Computed values

monoclinic ZrO2 (P21/c), Nb on Zr's site next to Sr on Zr's site, charge 0, spin 1/2, about C1 symmetry, nucleus: Zr with 7 O at 2.03 to 2.48 Å, 2.04 Å from the atom with the most spin; PBEsol on HSE06 geometries (remark: this charge is never the stable one; the isotropic part lacks core polarization); b(⁹¹Zr) (axial hf coupling, A∥ = a + 2b) 0.58 MHz